Formula, Case, Theory, Remark, Result
"heavily oxygen-doped GaN (P63mc, 2.78% of the nitrogen replaced, 1.2×10²¹ dopant atoms/cm³)", "periodic dopants in charge state q = 0, undoped lattice parameters from r2SCAN, w/o SOC", HSE06 on r²SCAN geometries, not checked against measurements, no. of mobile electrons per dopant atom 1; theoretical intrinsic band gap of the host material 3.199 eV
formation of solid Ir and gaseous 4 PF3 + 1/2 CH4 + 1/4 HI from gas-phase IrH(PF3)4 + 1/4 CH3CH2I, -, ωB97M(2) with measured sublimation enthalpies, the same calculation in ωB97M-V missed its lab check, reaction enthalpy at 298 K 2.77 eV
bare Mo(110), "reaction Mo(PhEt)2 → C16H19Mo* + H* (by C-H scission; Mo(PhEt)2 = bis(ethylbenzene)molybdenum) at a full inhibitor layer of 3-hexyne (bound by hexyne → C6H9* + ½ H2; 3.3 per nm²), less one molecule per cell,, 1.54 nm² cell, gas at 10 Pa", transition-state theory on r²SCAN+rVV10, not checked against measurements; a structure isn't fully relaxed; with estimated vibrations, log10 of the reactive sticking coefficient at 250 °C -3.3
a-InGaZnO4 cooled at a rate of 270 × 10¹² K/s, "O atom (bonded to 1 In, 1 Ga and 2 Zn; 3.77 Å from the defect) at an O vacancy holding one H (charge -1; as H on metal; the missing O was bonded to 2 In and 2 Ga; nearest metals Ga at 1.8 Å, Ga at 2.3 Å, In at 2.5 Å, Zn at 3.4 Å and In at 3.5 Å)", r²SCAN, "such values missed their lab check; a learned potential made the glass; the structure isn't a minimum in HSE06; it may ionize in a larger cell; metals trap two of the electrons, and in HSE06 such forms are almost never as stable as charge +1; includes a lasting rearrangement of the glass; the sign means little, as η is near 1", electric quadrupole coupling constant C_Q of the O-17 nucleus 2.14 MHz; EFG asymmetry parameter η 0.97
amorphous SiO2 surface carrying 4.1 × 10¹⁴ OH/cm², "band of the bend of OH bonded to Si (mixed with the Si-O stretch of OH bonded to Si; motion of the slab's own bonds; the higher in wavenumber of 2 such; 2 modes per cell) at the reacting site before the step O-H* + O-SiCl3* → (O)2SiCl2* + HCl (earlier: SiCl4 binds at O-H and loses Cl as HCl), cell area 1.5 nm²", GGA-PBEsol, "not checked against measurements; one small patch, and a learned potential made the glass", surface-normal component of the infrared intensity per cell 110 km/mol
antiferrodistortive STO, "point defect Cu(Ti), charge -1, spin 1, about C1 symmetry, nucleus: O with 1 Ti at 1.93 Å, 1 Cu at 1.97 Å and 4 Sr at 2.68 to 2.75 Å, 1.97 Å from the atom with the most spin, mean of 3 alike", r²SCAN on HSE06 geometries, some of the distortion may be the host's own; in a test radical the isotropic part was over 25% off the all-electron value, a_iso(¹⁷O) -31.7 MHz; b(¹⁷O) in A∥ = a + 2b -13.0 MHz
YF3(010) surface, "reaction YCl3* → Y vacancy + YCl3(g) at a top Y atom (originally bonded to 8 F), 1.66 nm² surface cell", HSE06-D3(BJ)//r²SCAN+rVV10, not checked against measurements, desorption energy (E_des) of the etch product 5.89 eV
corundum (aluminum oxide), "H(i)-Si(Al) associate, charge +1, spin 1/2, about C1 symmetry, nucleus: O with 1 Si at 1.84 Å, 3 Al at 1.91 to 2.01 Å and 1 H at 2.06 Å, 2.06 Å from the atom with the most spin", DD-PBE0 on HSE06 geometries, "this charge is never the stable one; the sign means little, as η is near 1", electric quadrupole interaction constant eQV_zz/h of O-17 2.99 MHz
non-crystalline HfO2 carrying 6.7 OH per nm² of surface, "O atom (bonded to C and Si; O-C 1.41 Å, O-Si 1.68 Å) of intact adsorbed Si(OEt)4, adsorbed at a surface density of 0.84 × 10¹⁴ per cm²", r²SCAN ΔSCF on r²SCAN+rVV10 geometries, "not checked against measurements; one small patch, and a learned potential made the glass; a bond of the surface opens", O 1s core-level shift relative to O bonded to C and Si in gas-phase TEOS -1.12 eV; initial-state part of the O 1s shift (relative to O bonded to C and Si in gaseous Si(OEt)4) -0.18 eV; final-state (screening) part of the O 1s shift (relative to O bonded to C and Si in gaseous Si(OEt)4) -0.94 eV
gas-phase TS for protolytic formation of Hf(OOH)Cl3 from HfCl4 and H2O2 with release of HCl, singlet pathway, ωB97X-D3(BJ), -, H···Cl separation in the nascent bond 1.41 angstrom; Mayer bond index for the forming H-Cl bond 0.69
reaction Al(iPr-amd)(C2H5)* → Al(iPr-amd)* + C2H5* on Al-terminated θ-CuAl2(001), "iPr-amd: N,N'-diisopropylacetamidinate", optB88-vdW//rev-vdW-DF2, this method puts whole depositions too far uphill, ΔE of reaction with adsorbates at infinite separation 0.36 eV
baddeleyite (zirconium dioxide), "point defect In(Zr), net spin moment: 2 μB for charge +1, 1 μB for charge 0", HISS, the same atoms are lower as another defect; such values missed their lab check, "Franck–Condon relaxation energy in charge state +1 after a vertical transition from charge state 0 1.31 eV; Huang–Rhys factor in charge state +1, starting from the geometry of charge state 0 34; effective vibrational energy ħΩ of the charge +1 state along the +1/0 configuration coordinate 34 meV; Franck–Condon relaxation energy in charge state 0 after a vertical transition from charge state +1 1.36 eV; Huang–Rhys factor in charge state 0, starting from the geometry of charge state +1 34; effective vibrational energy ħΩ of the charge 0 state along the +1/0 configuration coordinate 36 meV"
gas-phase electron-impact dissociative ionization Ni(PH3) + e⁻ → PH3⁺ + Ni + 2e⁻, -, r²SCAN-D4//ωB97X-D3(BJ), not checked against measurements; the double hybrid and the other functionals disagree; an electronic state is unsure, 0 K thermochemical limit for the reaction 10.87 eV
"zb-AlN:Zn,Hf with Zn on 4.17% and Hf on 4.17% of cation sites", "zero stress, one Al44Zn2Hf2N48 special quasirandom structure (SQS)", HSE06 on r²SCAN+rVV10 geometries, not checked against measurements, "ΔEv relative to wurtzite (anion alignment) 0.64 eV; conduction band minimum relative to that of the wurtzite phase, anion-aligned -1.17 eV"
amorphous Ga-Zn-O with Ga:Zn = 1:1, "O vacancy (charge +1; the missing O was bonded to 1 Ga and 2 Zn; nearest metals Ga at 1.6 Å, Zn at 1.8 Å, Zn at 2.3 Å, Ga at 3.1 Å and Ga at 3.5 Å)", r²SCAN, not checked against measurements; a learned potential made the glass; this form is never the stable one in HSE06, "overall ESR hyperfine broadening from In, Ga and H nuclei (standard deviation σ) 79.8 mT; second-moment width √M2 of the full In, Ga and H ESR hyperfine envelope omitting the nucleus with the largest share of M2 0.8 mT; normalized participation ratio of the spin density (~160-atom cell) 0.040"
otherwise H-covered 3C-SiC(001)-2×1, "band of the bend of CH bonded to C and Si (the lower in wavenumber of 2 such; one mode per cell) at the reacting site after the step C2H2(g) → C2H2* (at the two atoms of one dimer (bare Si and bare Si)), cell area 1.5 nm²", r²SCAN+rVV10, the product may have lower forms, ω_harm 737 cm^-1; harmonic frequency ω of the deuterated analog (D for H) 598 cm^-1
the reaction Ru(acac)3(g) + 9/2 H2(g) → Ru(s) + 3 CH3CCH(g) + 3 C2H2(g) + 6 H2O(g), acac: acetylacetonate, optB88-vdW//rev-vdW-DF2, "this method missed its lab check, putting depositions too far uphill", reaction energy (electronic) 11.18 eV; reaction free energy at 200 °C with each gas at 1 bar 5.45 eV; reaction free energy at 300 °C with each gas at 1 bar 4.25 eV; reaction free energy at 400 °C with each gas at 1 bar 3.07 eV
the gas-phase dissociative ionization e⁻ + SnCl2(NMe2)2 → SnCl2(NMe2) + NMe2⁺ + 2 e⁻, -, PBE0-D3(BJ)//ωB97X-D3(BJ), "not checked against measurements; a ground state's spin is unsure; the ion is taken intact, though it has a lower isomer", 0 K thermochemical limit for the reaction 10.64 eV
single Cu adatom on the Co(0001) surface whose outermost layer is one-quarter Pd, -, RPBE, the same calculation in r2SCAN+rVV10 missed its lab check on metal adatoms; the added element's arrangement is assumed, energy change on adsorbing an isolated atom on the surface (negative if bound) -2.581 eV
regular Al-O bond near the interface of a-Al2O3 deposited on bixbyite In2O3(001), "0.4 Å into the amorphous Al2O3 from interface 1, total charge 0, reaction: Al-O + H2 → Al-H + H-O", RPBE, one path at one site in one model; the bonds that change differ from those named; not checked against measurements, "IS energy referenced to the separated reactants, neutral site and gas-phase H2 1.48 eV; energy of the transition state with respect to the neutral site plus free H2 2.57 eV; formation energy of the final state from the neutral site and gas-phase H2 2.42 eV"
amorphous In-Zn-O with In:Zn = 5:1, "In atom (bonded to 6 O; 3.20 Å from the defect) at interstitial H (charge -1; as H on metal; nearest metals In at 2.0 Å, In at 2.0 Å, In at 2.7 Å, In at 3.1 Å and In at 3.2 Å)", r²SCAN, "not checked against measurements; a learned potential made the glass; usually not the lowest form at this charge; includes a lasting rearrangement of the glass; without the cell's charged background, about 0.2 eV higher per unit of positive charge; with the core hole its sign may differ", "In 1s binding energy shift in the initial-state approximation, relative to the In mean in the pristine film -0.32 eV; In 1s binding energy shift without final-state effects, relative to the same atom in the absence of the defect -0.08 eV"
amorphous In-Ga-Zn oxide (In:Ga:Zn = 1:3:2), "O atom (bonded to 1 In and 3 Zn; 3.58 Å from the defect) at an O vacancy holding one H (charge +1; as H on metal; the missing O was bonded to 2 In and 1 Ga; nearest metals Ga at 1.8 Å, In at 2.1 Å, In at 2.2 Å, Ga at 3.1 Å and Ga at 3.2 Å)", r²SCAN, "not checked against measurements; a learned potential made the glass; without the cell's charged background, about 0.2 eV higher per unit of positive charge; with the core hole its sign may differ", "O 1s binding energy shift in the initial-state approximation, relative to the O mean in the pristine film -0.04 eV; O 1s binding energy shift without final-state effects, relative to the same atom in the absence of the defect 0.18 eV"
Cl-loss channel forming CrO2⁻ in DEA to gaseous CrO2Cl, -, r²SCAN-D4//ωB97X-D3(BJ), not checked against measurements; the double hybrid and the other functionals disagree, 0 K thermochemical limit for the reaction 1.57 eV
bare C54 TiSi2(001) surface, "reaction MoO2Br2 → MoOBr2* + O*, 1.57 nm² supercell", RPBE//r²SCAN+rVV10, not checked against measurements; other bonds change too; the slab has a lower form, energy of the adsorbed products relative to the separated reactants -3.59 eV
the reaction Rh(EtCp)(CO)2* → Rh(cyclo[C(CHCH3)CHCHCHCH])(CO)2* + H* on Rh(111), -, RPBE//rev-vdW-DF2, this method puts whole depositions too far uphill; a ligand is bound by another atom than usual, ΔE of reaction with adsorbates at infinite separation 0.07 eV
"amorphous mixed oxide of indium, gallium and zinc in the atomic proportions 1:3:6", "O atom (neighbours Ga at 1.88 Å (which has 4 O), Zn at 2.02 Å (4 O), Zn at 2.03 Å (5 O), Zn at 2.05 Å (4 O)), non-defective cell, melt-quench realization 2, spectrum broadened by 1 eV, photon energies calibrated using the experimental ZnO peak", r²SCAN with half a core hole, not checked against measurements; a learned potential made the glass, peak absorption cross section at the oxygen K edge (1st peak out of 2) 1.28 Mb; O K-edge absorption cross section at the 2nd of 2 peaks 0.64 Mb
"amorphous mixed oxide of indium, gallium and zinc in the atomic proportions 1:4:1", "O atom (neighbours Ga at 1.85 Å (which has 4 O), Ga at 1.86 Å (4 O), Ga at 1.97 Å (5 O)), quenched structure 2, no defects", HSE06 ΔSCF on r²SCAN geometries, not checked against measurements; a learned potential made the glass, O 1s core-level binding energy shift relative to the O average in the defect-free film 0.19 eV
clean (100) surface of Cu, "reaction MoO2Cl2 → MoO2Cl* + Cl* (dissociative adsorption), 1.01 nm² surface cell", r²SCAN+rVV10, -, d(Mo–Cl) at the TS (bond cleaved) 2.92 angstrom; lower limit of the transition-state imaginary frequency 60 cm^-1
polar orthorhombic (Pca21) ZrO2 with Ga on 3.12% of the cation sites and Nb on 3.12% of the cation sites, "σ = 0, one Zr30GaNbO64 SQS supercell, coherent polarization reversal with polar/spacer layer exchange", DFT-LDA, not checked against measurements, "reaction energy of polarization switching, E_final − E_initial, without dopant rearrangement -1.0 meV per formula unit; ½ΔP on switching, c-axis component 54.5 μC/cm²"
pristine (010) facet of Pnma NiSi (smallest lattice constant b), "C atom (bonded to 3 H and O) of intact adsorbed MeOH, adsorbed at a surface density of 0.89 × 10¹⁴ per cm²", RPBE ΔSCF on r²SCAN+rVV10 geometries, "not checked against measurements; the thin slab distorts; the surface is metastable, as it has a lower form", "core-level C 1s binding-energy shift (relative to C bonded to 3 H and O in gaseous MeOH, after adding the adsorbate-free surface's work function) -0.95 eV"
gaseous WOCl3⁻, anion of: trichlorooxotungsten, ωB97M-V//ωB97X-D3(BJ), -, lowest-energy spin multiplicity 3
gas-phase dissociative ionization e⁻ + ZnEt(OMe) → ZnEt + OCH3⁺ (rearranged) + 2 e⁻, -, B2GP-PLYP-D3(BJ)//ωB97X-D3(BJ), not checked against measurements, 0 K thermochemical limit for the reaction 10.84 eV